Calculated properties

Calculations on F at the asymmetric 70° grain boundary (10 -6 -4 1)/(8 -6 -2 -9) in hcp Ru (lowest arrangement found, 1.99 solute atoms per nm²) with RPBE (remark: not checked against measurements; the solute changed the boundary's structure) yield a segregation energy from its most stable site in bulk Ru (negative if bound) (mean per solute atom) of -3.04 eV.